At the r2SCAN meta-GGA level, Al substituting for Co at the coincidence interface of B20 CoSi(001) with Ti-terminated TiN(111) (most stable site, one solute atom per 1.15 nm², matched at 6:15 surface cells, rotated by 0°, TiN strained by 1.5% and -2.4%) (remark: an idealized interface, with no sites tried inside the TiN; r2SCAN probably overstates its magnetism; the host has moments that may be an artifact; the interface was relaxed in a higher electronic state) shows a smallest Al-Co spacing around the Al solute of 2.47 Å, a smallest Al-Si spacing around the Al solute of 2.51 Å, a smallest Al-Ti spacing around the Al solute of 2.87 Å, a q$_{Bader}$ of the Al solute of 1.97 e, a magnetic moment of the Al solute (Hirshfeld) of 0.00 μ_B and a V$_{Vor}$(Al solute) of 13.7 Å³.